DFT results

We ran GGA-PBEsol on substitutional vanadium on the Ti site in LiSrTiH$_{6}$ (F$\bar{4}$3m, #216) (1 in 4) (remark: doubtful) and found that its net spin magnetic moment per cell is 5 μ_B and its largest atomic spin magnetic moment is 2.030 μ_B.
When substitutional N on the O site (N$_{\mathrm{O}}$) in magnesite (MgCO$_{3}$) (R$\bar{3}$c, #167) (1 in 18) is calculated with vdW-DF-cx, the net spin magnetic moment per cell is 1 μ_B and the largest atomic spin magnetic moment is 0.756 μ_B.